DFT results

Mg2MnSbO6 (space group P21/m, no. 11) by DFT-HSE06 => max abs(m) in Mn atomic spheres 3.34 μB